DFT results

PBE gives GaInPAs (#160) ((0001) biaxial strain, ε = +1.2%) (remark: doubtful: so small a gap may close between the k-points) a calculated energy gap of 0.08 eV.
GW (G0W0 from PBEsol) predicts that rutile titania ((001) biaxial strain, ε = +1%) has a calculated energy gap of 3.39 eV. As measured, unstrained TiO2 (rutile, P42/mnm) has a band gap of 3.0 eV (bulk).